When N_O point defect close to the interface of amorphous Al2O3 on amorphous InGaZn4O7 (layer: amorphous InGaZn4O7, distance from interface 1: 6.4 Å, bonded atoms: 1 Ga + 1 In + 2 Zn) is calculated with HSE06 hybrid DFT (remark: one site in one model; a metastable level; the glass itself may hold the carrier; includes a wider rearrangement of the stack; this method missed its lab check), the thermodynamic charge-state transition energy (+2/-1) measured from the valence band top of amorphous InGaZn4O7 is 1.48 eV, the thermodynamic charge-state transition energy (+1/0) measured from the valence band top of amorphous InGaZn4O7 is 2.05 eV, the (+1/0) charge transition level below the CBM of amorphous InGaZn4O7 is 0.43 eV, the thermodynamic charge-state transition energy (+1/0) measured from the valence band top of amorphous Al2O3 is 1.72 eV and the (+1/0) charge transition level below the CBM of amorphous Al2O3 is 3.72 eV.